Within PBEsol, Ag3MnF7 (space group Cm, #8) is found to have a lowest optical phonon frequency at Γ (imaginary shown as negative) of 28.64 cm^-1.
Cl substituting for Se (next to 1 Ge, 3 Li and 2 Zr) in Li2GeZrSe4 (space group P2/m) (1 in 16) was studied in r2SCAN+SOC (remark: doubtful: it includes the strain energy of another functional's geometry), where its substitution energy E_sub equals -0.35 eV.
Within r2SCAN, Cd5ZnS2Se4 (space group P31m, #157) is found to have a cell length a of 7.314 Å and a unit cell dimension c of 6.901 Å.
Bi incorporated on the Mo sublattice (3-fold site) in MoReS3Te (space group Pm, #6) (1/4 substitution) was studied in HSE06, where its N(E) within ~0.4 eV of EF equals 0.268 states/eV per atom.
Within r2SCAN+rVV10, a (101)-oriented surface of Y5NiAu4 (space group P4/mmm, #123) (10.3 Å thick layer) is found to have a WF of 3.67 eV.
Bi incorporated on the S sublattice (site 4 of 4) in 6R-TaS2 (1/16 substitution) was studied in optB88-vdW, where its N(E) within ~0.4 eV of EF equals 0.517 states/eV per atom.
Within HSE06, a (100)-oriented surface of CsRb2MgBr5 (space group Immm, #71) (10.5 Å thick layer) is found to have an ionization potential of 6.02 eV.
Within PBEsol, a (110)-oriented surface of MoNiP (space group Pnma, #62) (9.2 Å thick layer) is found to have a N(E) within ~0.2 eV of EF of 0.757 states/eV per atom.
A neutral V vacancy (site 9 of 9) in V9S8 (space group P1) (34-atom cell) was studied in r2SCAN (remark: doubtful: the average over energy may be far from the value at the Fermi level itself, and can even change the other way), where its N(E) within ~0.4 eV of EF equals 0.619 states/eV per atom.
W incorporated on the Ge sublattice in α-cristobalite GeO2 (space group P4_12_12, #92) (1/8 substitution) was studied in PBEsol (remark: doubtful: the moment doesn't fit the electron count, so bands are partly filled on this k-mesh), where its total magnetic moment per cell equals 1.712 Bohr magnetons and its maximum local spin moment equals 1.028 Bohr magnetons.
Within HSE06, a (110)-oriented surface of Ge3C2 (space group Imm2, #44) (8.1 Å thick layer) is found to have a calculated minimum vertical band gap of 0.693 eV.
A sheet of BiSbTe3 (space group P21/m) (1 layer) was studied in HSE06@PBE, where its calculated band-gap energy equals 1.23 eV.
A (100)-oriented surface of CrMnAl (space group I4mm, #107) (4.2 Å thick layer) was studied in PBEsol (remark: doubtful: the cell's symmetry or starting geometry may have kept it from a lower structure), where its specific surface energy equals 2.95 J m-2.
A neutral Ba monovacancy in BaCuBi (space group P6_3/mmc, #194) (24-site supercell, all Δμ = 0 relative to the elemental phases) was studied in PBEsol+D3(BJ)+SOC (remark: doubtful: it includes the strain energy of another functional's geometry), where its formation enthalpy equals 4.00 eV.
V7Pd (space group Im-3m, #229) was studied in optB88-vdW (remark: doubtful: the average over energy may be far from the value at the Fermi level itself, and can even change the other way), where its N(E) within ~0.4 eV of EF equals 1.311 states/eV per atom.
Within LDA, a (010)-oriented surface of Na6MgSn2 (space group C2/m, #12) (10.9 Å thick layer) is found to have a WF of 3.43 eV.
Within r2SCAN, Hg3Zn2S5 (space group Cm) is found to have a me* of 0.09 m0.
PbAt2 (space group R-3m) was studied in r2SCAN+rVV10, where its cell length a equals 4.618 Å, its unit cell dimension c equals 43.73 Å, its crystallographic density Dx equals 7.738 g/cm3, its mean NN distance equals 3.317 Å and its average spacing between neighboring layers equals 7.287 Å.
ordered Zr0.5Ti0.5SeTe (space group P3m1, #156) was studied in rev-vdW-DF2, where its N(E) within ~0.4 eV of EF equals 0.425 states/eV per atom.
Within r2SCAN, a (010)-oriented surface of FePd6Au5 (space group Cmmm, #65) (6.0 Å thick layer) is found to have a WF of 5.15 eV.
Within r2SCAN, a neutral H interstitial in PdCu4In (space group F-43m) (24-atom cell, from the pure elements) is found to have a formation enthalpy of 0.37 eV.
Within PBEsol, a (001)-oriented surface of BaSn2O3 (space group Imma, #74) (15.4 Å thick layer) is found to have an EA of 3.34 eV.
Sn3CuAg2 (space group R-3c, #167) was studied in r2SCAN, where its heat of formation equals 0.10 eV/atom.
A (100)-oriented surface of BaCuSn (space group P4/nmm, #129) (7.0 Å thick layer) was studied in PBEsol (remark: doubtful), where its N(E) within ~0.2 eV of EF equals 0.942 states/eV per atom.